Calculated properties

Crystal, Case, Theory, Remark, Result
Mo(110) (clean surface), "surface Mo atom (bonded to 10 Mo, and to 2 C of the adsorbate; level with the adsorbate-free surface's top heavy atom; one of 2 alike) beside intact adsorbed HfCp(NMe2)3, adsorption density 0.89 nm⁻²", r2SCAN on r2SCAN+rVV10 geometries, "partly dissociated, with a bond stretched by over 18%", "Bader charge of Mo (ground state) 0.26 e; Bader charge of Mo (with the core hole, counting its charge) -0.21 e"
fluorinated m-HfO2(001) with 7.6 bridging F/nm², "Mo atom (bonded to 6 F, and to O of the surface) of intact adsorbed MoF6, adsorption density 0.95 nm⁻²", r2SCAN on r2SCAN+rVV10 geometries, "one of several forms of this termination; the surface is metastable, as it has a lower form; partly dissociated, with a bond stretched by over 18%; at best metastable, as a reacted form is lower; less sure, as electrons probably drifted into a level that the hole pulls down", "Bader charge of Mo (with the core hole, counting its charge) 2.79 e; adsorbate's gain of Bader electrons with the core hole (which overstates the charge transfer) 0.68"
bare anatase TiO2(101), "Mo atom (bonded to 6 F, and to O of the surface) of intact adsorbed MoF6, coverage 0.86 per nm²", r2SCAN on r2SCAN+rVV10 geometries, "at best metastable, as a reacted form is lower", Bader charge of Mo (ground state) 3.12 e
2H-MoS2, "vacancy-H pair (Va_S–H_i), 2H polytype, at the measured lattice, charge +1, atom: Mo with 1 H at 2.05 Å and 5 S at 2.39 Å, 2.0 Å from the defect", r2SCAN, -, Bader charge of Mo (ground state) 1.21 e